Calculated properties

[DFT (r2SCAN)] CaLa₃Mg₂ (P4/mmm): number of 5d electrons per lanthanum atom in filled states = 2.7, La 5d-band center vs. E_F (occupied states) = -0.92 eV, number of 4f electrons per lanthanum atom in filled states = 0.1, La 4f-band center vs. E_F (occupied states) = -0.56 eV